First-principles data

CdAs2O6 in P-31m by DFT-HSE06 -> calculated E_gap 4.20 eV
HgSe in P1 by r2SCAN+rVV10 -> calculated E_gap 0.34 eV [experiment: HgSe (F-43m): band gap 0.0 eV (zero-gap material)]
gadolinium metaborate in R3, #146 by DFT-r2SCAN -> calculated E_gap 4.05 eV
AlF6Rh in R-3, #148 by DFT-r2SCAN -> calculated E_gap 2.49 eV
Pd21Rh3Y8 in P4/mmm, #123 by DFT-r2SCAN -> calculated E_gap 0.00 eV
Ir2O7Sc2 in Fd-3m, #227 by DFT-r2SCAN -> calculated E_gap 0.00 eV
AsTe2 in C2, #5 by DFT-HSE06 -> calculated E_gap 0.62 eV
cubic trirubidium antimonide in Fm-3m, #225 by DD-RSH-CAM with spin-orbit coupling -> calculated E_gap 1.47 eV [experiment: band gap 1.0 eV (β)]
Cu3KSe2 in P-3m1, #164 by DFT-HSE06 -> calculated E_gap 2.18 eV
Ba3MgIr2 in Fd-3m by r2SCAN+rVV10 -> calculated E_gap 0.00 eV
tapiolite-(Mn) (manganese(II) tantalate) by DFT-HSE06 -> calculated E_gap 3.27 eV
H3NO3W in Pc, #7 by DFT-HSE06 -> calculated E_gap 3.42 eV
Bi2SeS2 in Pnma by DFT-HSE06 -> calculated E_gap 1.85 eV
AuC18Si17Ta36 in P-6m2, #187 by DFT-r2SCAN -> calculated E_gap 0.00 eV
cubic zirconium oxide sulfide by DFT-r2SCAN -> calculated E_gap 2.85 eV
Cu3HfO4 in C2/m, #12 by DFT-HSE06 -> calculated E_gap 2.12 eV